{"formula": "a-SiO2 slab with 4.1 surface OH per nm²", "case": "reaction [CH3O3S]* + Ru(tmm)(CO)3 → [CH3O3S]Ru(tmm)(CO)2* + CO (Ru(tmm)(CO)3 = tricarbonyl(trimethylenemethane)ruthenium) at a full inhibitor layer of methanesulfonic acid (bound by MeSO3H + OH* → CH3SO3* + H2O; 3.4 per nm²), less one molecule per cell,, 1.45 nm² periodic slab model", "xc": "ωB97M-V//r2SCAN+rVV10", "remark": "not checked against measurements; one patch of a glass that a learned potential made; the slab has a lower form", "reaction energy from the separated reactants to the adsorbed products [eV]": 0.57, "overall energy change of reaction from isolated reactants to isolated products [eV]": 0.87}
{"formula": "bromine transfer from adsorbed TaNBr2 to the N-terminated ε-TaN(10-11) surface to form adsorbed TaNBr", "xc": "r2SCAN+rVV10//rev-vdW-DF2", "remark": "this method puts whole depositions too far uphill", "ΔEr (each adsorbed species calculated separately) [eV]": -0.12}
{"formula": "MoSi2(10-11) surface reaction CH3C(CH2)(CH3)N* → CH3C(CH)(CH3)N* + H* (hexagonal crystal structure, Si-terminated slab)", "xc": "r2SCAN+rVV10//rev-vdW-DF2", "remark": "not checked against measurements", "ΔEr (each adsorbed species calculated separately) [eV]": -0.45}
{"formula": "clean Mo(110) surface", "case": "reaction MoO2(acac)2 → MoO(acac)2* + O* (MoO2(acac)2 = bis(acetylacetonato)dioxomolybdenum), 1.54 nm² periodic slab model", "xc": "rev-vdW-DF2//r2SCAN+rVV10", "remark": "not checked against measurements; a structure isn't fully relaxed; other bonds change too", "reaction energy to the adsorbed products relative to the separated reactants (annealed surface) [eV]": -6.71}
{"formula": "SiH2* → SiH* + H* on the Si/Ti-terminated C54-TiSi2(131) surface (lattice parameters a < b < c)", "xc": "r2SCAN+rVV10//rev-vdW-DF2", "remark": "not checked against measurements", "ΔEr (each adsorbed species calculated separately) [eV]": 0.13}
{"formula": "amorphous SiOCN network in which 11% of the atoms are hydrogen (simulation cell Si40O40N18C10H14)", "case": "reaction Si-N + H2O → Si-OH + H-N of one molecule with one Si-N bond, averaged over 3 representative bonds", "xc": "PBE0-D3(BJ) on r2SCAN+rVV10 geometries", "remark": "the same calculation in r2SCAN+rVV10 missed its lab check on reaction energies; the glass is a bond-switching model; at some sites the attacked bond doesn't fully break; at some sites it includes a lasting rearrangement of the glass", "reaction energy relative to the gas-phase molecule and the pristine glass (negative = exothermic) [eV]": 0.80}
{"formula": "splitting of surface-bound CCCC into 2 surface-bound C2 fragments on aluminum-terminated Al3Ti(110)", "xc": "r2SCAN+rVV10//rev-vdW-DF2", "remark": "not checked against measurements", "ΔEr (each adsorbed species calculated separately) [eV]": 0.20}
{"formula": "AlHF2* → AlHF* + F* on Ir(111)", "xc": "optB88-vdW//rev-vdW-DF2", "remark": "this method puts whole depositions too far uphill; a bond is so stretched that an adsorbate may be little more than its pieces", "ΔEr (each adsorbed species calculated separately) [eV]": 1.17}
{"formula": "reaction Rh(acac)(cod)* → Rh(cyclo[CH2CH2CHCHCH2CHCHCH])(acac)* + H* on Rh(211)", "case": "acac: acetylacetonate, cod: 1,5-cyclooctadiene", "xc": "RPBE//rev-vdW-DF2", "remark": "this method puts whole depositions too far uphill", "ΔEr (each adsorbed species calculated separately) [eV]": -1.10}
{"formula": "amorphous HfO2 with 6.7 OH per nm²", "case": "reaction C4H9S* + H2O → BuSH + OH* at a full inhibitor layer of butanethiol (bound by BuSH + OH* → C4H9S* + H2O; 3.3 per nm²), 1.19 nm² cell", "xc": "r2SCAN+rVV10", "remark": "this method missed its lab check on layers' densities and losses; one patch of a glass that a learned potential made", "overall energy change of reaction from isolated reactants to isolated products [eV]": 0.19}
{"formula": "hydroxylated (010) surface of β-Ga2O3 with terminal and bridging OH densities of 5.8 and 5.8 nm⁻², respectively", "case": "reaction O-H* + (O)2GaMe* → (O)3Ga* + CH4 (later ligand exchange; following O-H* + GaMe3 → O-GaMe2* + CH4 and then O-H* + O-GaMe2* → (O)2GaMe* + CH4; the grafted Ga is bonded to two O and two OH of the surface), 1.37 nm² simulation cell", "xc": "HSE06-D3(BJ)//r2SCAN+rVV10", "remark": "not checked against measurements", "reaction energy with products at infinite separation [eV]": 0.63, "reaction energy with products still adsorbed [eV]": 0.39, "desorption energy of the volatile product [eV]": 0.24}
{"formula": "the reaction Si2H6* → SiH3SiH2* + H* on Si-terminated tetragonal WSi2(112)", "xc": "r2SCAN+rVV10//rev-vdW-DF2", "remark": "not checked against measurements", "ΔEr (each adsorbed species calculated separately) [eV]": -1.44}
{"formula": "breakdown of CCCCC already adsorbed on Al/Sc-terminated Al3Sc(111) into CCC* and C2*", "xc": "RPBE//rev-vdW-DF2", "remark": "not checked against measurements; the surface itself rearranges", "ΔEr (each adsorbed species calculated separately) [eV]": 0.04}
{"formula": "a-Si3N4 slab terminated by NH2 (4.3 nm⁻²) and NH (4.3 nm⁻²)", "case": "reaction Mo(PhEt)2 → Mo(PhEt)* + PhEt (Mo(PhEt)2 = bis(ethylbenzene)molybdenum) at a full inhibitor layer of acetylacetone (enol) (bound by Hacac + NH2* → C5H7O2* + NH3; 3.4 per nm²), less one molecule per cell,, 1.16 nm² periodic slab model", "xc": "r2SCAN+rVV10", "remark": "not checked against measurements; its edge-sharing tetrahedra may be unusually reactive; one patch of a glass that a learned potential made; the slab has a lower form", "overall energy change of reaction from isolated reactants to isolated products [eV]": 2.32}
{"formula": "amorphous SiBCN network in which 8% of the atoms are hydrogen (simulation cell Si28B24N54C8H10)", "case": "reaction B-C + H2 → B-H + H-C of one molecule with one B-C bond, at one representative 1.55 Å B–C bond, attacked B coordinated by 2 N and 1 C, leaving C by 2 B and 2 Si at 99°, 111° and 118° to that bond", "xc": "rev-vdW-DF2 on r2SCAN+rVV10 geometries", "remark": "the same calculation in r2SCAN+rVV10 missed its lab check on reaction energies; the glass is a bond-switching model; this glass's gap and easiest reactions may be those of defects", "reaction energy relative to the gas-phase molecule and the pristine glass (negative = exothermic) [eV]": 1.11}
{"formula": "MoO2(NH2)Cl* + H* → MoO2(NH2)* + HCl* on the Mo/N-terminated β-Mo2N(001) surface", "xc": "RPBE//rev-vdW-DF2", "remark": "this method puts whole depositions too far uphill", "ΔEr (each adsorbed species calculated separately) [eV]": 2.24}
{"formula": "cyclo[C(CHCH)CHCHCHCH]* + O* → cyclo[C(CHC)CHCHCHCH]* + OH* on Ni(111)", "xc": "rev-vdW-DF2", "remark": "not checked against measurements", "ΔEr (each adsorbed species calculated separately) [eV]": 0.19}
{"formula": "(OH + H)/Si0.5Ge0.5(100) (one Si–OH and one Ge–H per dimer, alternate sides of the row)", "case": "etch step (*Ge)(*GeH)(*Si)Si(OH) + HF(g) + H2O(g) → (*Ge)(*GeH)SiF(OH) + *SiH + H2O(g) (HF breaking the Si-Si back bond, with H2O as the proton's relay), target Si bound before the step to O at 1.66 Å, another Si at 2.36 Å and two Ge neighbours at 2.40 and 2.47 Å, 2.36 Å bond severed, in-plane cell area 1.22 nm²", "xc": "HSE06-D3(BJ)//r2SCAN+rVV10", "remark": "not checked against measurements; one random arrangement of the alloy; other bonds change too", "relative energy of the separated products (separated reactants = 0) [eV]": -0.83, "ΔE_rxn from isolated reactants to adsorbed products (before desorption) [eV]": -1.27, "E_des of the gaseous product [eV]": 0.44}
{"formula": "the reaction RuO(acac)* → Ru(acac)* + O* on Ru(10-11)", "case": "acac: acetylacetonate", "xc": "r2SCAN+rVV10//rev-vdW-DF2", "remark": "this method puts whole depositions too far uphill; close to its periodic image, so may depend on the cell's size", "ΔEr (each adsorbed species calculated separately) [eV]": -0.17}
{"formula": "formation of Al(N(CH3)2)2I* and Cu* from Al(N(CH3)2)2* and CuI* on the Al-terminated (001) facet of θ-phase CuAl2", "xc": "rev-vdW-DF2", "remark": "this method puts whole depositions too far uphill; the surface itself rearranges", "ΔEr (each adsorbed species calculated separately) [eV]": -0.11}
{"formula": "dimer-reconstructed Si(100)-(2×1) surface with each dimer atom capped by one F", "case": "etch step (*Si)2(*SiF)Si• + BCl3(g) → (*Si)2(*SiF)SiCl + BCl2(g) (the dangling bond taking Cl from BCl3), in-plane supercell area: 1.18 nm2", "xc": "RPBE//r2SCAN+rVV10", "remark": "not checked against measurements", "ΔEr from isolated reactants to desorbed products [eV]": 1.03}
{"formula": "a-TiO2 slab with 4.1 surface OH per nm²", "case": "reaction MoCl5 → MoCl4* + Cl* at a full inhibitor layer of ethanol (bound by EtOH + OH* → C2H5O* + H2O; 4.1 per nm²), less one molecule per cell,, 1.46 nm² periodic slab model", "xc": "HSE06-D3(BJ)//r2SCAN+rVV10", "remark": "not checked against measurements; one patch of a glass that a learned potential made", "reaction energy from the separated reactants to the adsorbed products [eV]": -2.23}
{"formula": "formation of C* and CCCCC* from open-chain C6* on the Si-terminated TaSi2(10-12) slab", "case": "chain-C6: a chain of bare carbon atoms", "xc": "rev-vdW-DF2", "remark": "not checked against measurements; the surface itself rearranges", "ΔEr (each adsorbed species calculated separately) [eV]": 0.91}
{"formula": "adsorbate-free Si(001)-(2×1) strained biaxially by +3.0% in the surface plane", "case": "reaction C (second layer) + Si (top layer) → C (top layer) + Si (second layer) (direct exchange between the top two layers; the two bonded atoms swap places directly, with no adatom or vacancy to help), 2.51 nm² simulation cell", "xc": "rev-vdW-DF2//r2SCAN+rVV10", "remark": "not checked against measurements; a bare dimer is flat rather than buckled in some state; on this stretched face a flat dimer may be lower; the surface rearranged as it relaxed", "reaction energy (negative = exothermic) [eV]": -0.62}